First-principles data

gas-phase ligand exchange Rh(acac)(cod) + AlCl3 → Rh(cod)Cl + Al(acac)Cl2, acac: acetylacetonate, cod: 1,5-cyclooctadiene by ωB97X-D3(BJ) => Rh–O bond distance (reacting bond, first reactant) 2.05 angstrom, BO_Mayer(Rh–O) of the reacting bond in reactant 1 0.70, net charge on the Rh atom in reactant 1 by Hirshfeld partitioning 0.34 e, R_Al–Cl (reacting bond in reactant 2) 2.07 angstrom, Mayer bond order (MBO) of the reactive Al–Cl bond in the second reactant 1.27, Al Hirshfeld charge (reactant 2) 0.54 e
intermediate of the gas-phase ligand exchange Rh(hfac)(CO)2 + Si2H6 → RhH(CO)2 + CF3C(O)CHC(CF3)OSiH2SiH3, singlet, whose only reacting bonds are the old Rh-O and the new Rh-H; hfac: hexafluoroacetylacetonate by ωB97X-D3(BJ) => Rh-O bond length (bond that breaks during the reaction) 2.16 angstrom, Mayer bond index of the Rh-O bond that the reaction cleaves 0.64, Si-H bond length (bond that breaks during the reaction) 2.64 angstrom, Mayer bond index of the Si-H bond that the reaction cleaves 0.03, Rh-H bond distance (bond that forms during the reaction) 1.54 angstrom, MBO of the Rh–H bond that forms in the reaction 0.90
product complex of the gas-phase ligand exchange Rh(hfac)(CO)2 + AlCl3 → RhCl(CO)2 + Al(hfac)Cl2, singlet; hfac: hexafluoroacetylacetonate by ωB97X-D3(BJ) => Rh-O bond length (bond that breaks during the reaction) 4.66 angstrom, Mayer bond index of the Rh-O bond that the reaction cleaves 0.00, Al-Cl bond length (bond that breaks during the reaction) 2.31 angstrom, Mayer bond index of the Al-Cl bond that the reaction cleaves 0.64, Rh-Cl bond distance (bond that forms during the reaction) 2.36 angstrom, MBO of the Rh–Cl bond that forms in the reaction 0.54